Computed values

crystal	symmetry	system	theory	remark	result
Ga4ZnLiCo6	I4/mmm, no. 139	+1% biaxial strain in the (100) plane	SG4	-	electronic DOS in a window of about ±0.4 eV centered on the Fermi energy 0.920 states/eV per atom
IrTiSi	Pnma, no. 62	+1% uniaxial strain along [001]	r2SCAN meta-GGA	-	electronic DOS in a window of about ±0.4 eV centered on the Fermi energy 0.615 states/eV per atom; strain energy 1.308 meV atom⁻¹; uniaxial stress (tension positive) 2.971 GPa
AgNiB2Cl8	P-3m1, no. 164	-	PBEsol+SOC	doubtful: the average over energy may be far from the value at the Fermi level itself, and can even change the other way	electronic DOS in a window of about ±0.4 eV centered on the Fermi energy 0.257 states/eV per atom
V2HfN3	P2_1/m, no. 11	on the lattice of HfTi2N3	HSEsol	-	electronic DOS in a window of about ±0.4 eV centered on the Fermi energy 0.167 states/eV per atom
IrSnTe4	C2	-	HISS	-	electronic DOS in a window of about ±0.4 eV centered on the Fermi energy 0.324 states/eV per atom
CoFeO4	Imm2, no. 44	-	DFT (PBEsol)	-	electronic DOS in a window of about ±0.4 eV centered on the Fermi energy 0.594 states/eV per atom; spin polarization near the Fermi level -8.55 %; maximum atom-resolved spin moment 1.327 μ_B
Ru3Ti4	R-3, no. 148	-	DFT (PBEsol)	-	electronic DOS in a window of about ±0.4 eV centered on the Fermi energy 0.684 states/eV per atom
Cu2AgO4	Imma, no. 74	-1% biaxial strain in the (010) plane	rSCAN	-	electronic DOS in a window of about ±0.4 eV centered on the Fermi energy 0.435 states/eV per atom